Simulation summary

formula, system, functional, shortest bond from adsorbate In to surface Ni [Å]
InCl₃ adsorbed on the clean NiAl(110) surface, "molecular adsorption, coverage 1.08 nm⁻²", rev-vdW-DF2, 2.47